First-principles data

With LDA (VWN), we obtain for Ti3Mo2Cu5 in P3m1 a DOS within ~0.2 eV of E_F of 0.983 states/eV per atom.
Calculations on Ag3Al5 in P4/mmm ((001) plane strained biaxially by +2%) with PBEsol yield an atomic volume of 16.8 Å³ per atom.
Calculations on H3Cu2O3Cl in R-3m (+2.4% biaxial strain in the (10-10) plane) with PBEsol yield a DOS within ~0.4 eV of E_F of 0.411 states/eV per atom, a strain energy E_s of 3.118 meV atom⁻¹ and a mean in-plane stress (negative in compression) of 2.228 GPa.
With PBEsol, we obtain for PbSb2O6-type CaSb2O6 in P-31m (+2.25% uniaxial strain along [1-100]) an average Poisson strain of -0.788 %.